Calculated properties

Formula  System  Method  Remark  ΔΔE_ads vs. clean surface (positive = weaker binding) [eV]
RuCl4 adsorbed on Ru(0001) precovered with 15.7 Zn per nm²  1.02 nm² cell  RPBE//rev-vdW-DF2  the same calculation in rev-vdW-DF2 missed its lab check on clean surfaces; it may split as it lands  2.03
atomic O adsorbed on Rh(211) precovered with 5.6 O per nm²  1.78 nm² cell  r²SCAN+rVV10//rev-vdW-DF2  the same calculation in rev-vdW-DF2 missed its lab check on clean surfaces; the layer rearranges into a higher form than its reference, and a lower one may exist; the slab's lower magnetic state isn't used; the clean surface's cell may differ in width  0.69
atomic O adsorbed on Mo(321) precovered with 10.8 O per nm²  1.67 nm² cell  r²SCAN+rVV10//rev-vdW-DF2  the same calculation in rev-vdW-DF2 missed its lab check on clean surfaces; the clean surface's cell may differ in width  0.66
CH₃O/Ir(211) with 1.6 EtCp nm⁻² preadsorbed  cell cross-section 1.82 nm^2  optB88-vdW//rev-vdW-DF2  the same calculation in rev-vdW-DF2 missed its lab check on clean surfaces; the clean surface's cell may differ in width  0.07
SiH₂Cl adsorbed on a Ni/Si-terminated NiSi(111) slab already carrying 0.6 iPr-dad per nm²  1.54 nm² cell, iPr-dad: 1,4-diisopropyl-1,4-diazabutadiene  optB88-vdW//rev-vdW-DF2  the same calculation in rev-vdW-DF2 missed its lab check on clean surfaces; the clean surface's cell may differ in width  -0.10
SiHCl3 adsorbed on Si-terminated C54-TiSi2(111) precovered with 3.9 (Cp) per nm²  cell cross-section 1.82 nm^2  r²SCAN+rVV10//rev-vdW-DF2  the same calculation in rev-vdW-DF2 missed its lab check on clean surfaces; a pose with a barely broken bond is lower; an adsorbed state may be short-lived; the layer has a lower arrangement that the search missed; the clean surface's cell may differ in width  -0.03
Al(CH₃)₂Cl adsorbed on Al-terminated RuAl(100) precovered with 2.5 acac per nm²  1.61 nm² cell, acac: acetylacetonate  r²SCAN+rVV10//rev-vdW-DF2  the same calculation in rev-vdW-DF2 missed its lab check on clean surfaces; the clean surface's cell may differ in width; it binds differently on the clean surface  -0.15